Q: What does r2SCAN+rVV10 give for the reaction C4H7O* + H2O → butanal + OH* at a full inhibitor layer of butanal (bound by butanal → C4H7O* + ½ H2; 5.4 per nm²) on pristine Pt(111) (1.67 nm² cell)?
A: The QTAIM charge of the reacting Pt atom at the transition state is 0.02 e, the QTAIM charge of the reacting C atom at the transition state is 0.94 e, the QTAIM charge of the reacting O atom at the transition state is -1.04 e and the QTAIM charge of the reacting H atom at the transition state is 0.16 e.